DFT results

Q: What does DFT (PBEsol) give for a (110) film of TiPt (about 8 Å thick, with Ni for the outermost Pt)?
A: The workfunction is 4.04 eV.

Q: What does HSE06 hybrid DFT give for the Sc₂MgN (101̄0) surface (P6₃/mmc, no. 194) (film thickness 11.1 Å)?
A: The workfunction is 3.01 eV.